Calculated properties

* CaIrGe3 in I4mm: r2SCAN+SOC formation energy -0.53 eV/atom
* rubidium cesium calcium hydride RbCsCaH₄ in I4mm, no. 107: rev-vdW-DF2 formation energy -0.41 eV/atom
* ZnHfO3 in Pnma: PBEsol formation energy -2.60 eV/atom
* Rh-Ga-Sn compound Rh₂Ga₂Sn in P3̄m1, no. 164: optB86b-vdW formation energy -0.44 eV/atom
* Ti3HfCN3 in I4mm: MACE-MPA-0 (machine-learned potential) formation energy -1.60 eV/atom
* La-Rh-Ni-Ga compound LaRhNiGa₂ in I4̄m2, no. 119: rVV10 formation energy -0.62 eV/atom
* ScCuSi in P-62m: PBEsol formation energy -0.73 eV/atom
* Ti-W-Al compound TiWAl in P6₃/mmc, no. 194: HSE06 formation energy -0.23 eV/atom
* Ga2PSb in I-42d: LDA formation energy -0.26 eV/atom
* iron(III) tantalate (FeTaO₄) in F222, no. 22: r2SCAN+rVV10 formation energy -2.51 eV/atom
* Sc-Nb-Ru-Fe compound ScNbRuFe in F4̄3m, no. 216: AM05 formation energy -0.31 eV/atom
* Cl₂FPbTl in P2₁/m, no. 11: rev-vdW-DF2 formation energy -1.56 eV/atom
* In5NP2As2 in R3m: HSE06 formation energy -0.12 eV/atom
* magnesium lutetium nitride MgLu₃N in Pm3̄m, no. 221: MACE-MPA-0 (machine-learned potential) formation energy -0.76 eV/atom
* Hf-Li-Ni compound HfLiNi in I4mm, no. 107: optPBE-vdW formation energy -0.10 eV/atom
* barium azide (BaN₆) in Fddd, no. 70: LDA (remark: doubtful: it includes the strain energy of another functional's geometry) formation energy -0.44 eV/atom [expt.: BaN6 (P21/m): formation enthalpy = -22 kJ/mol]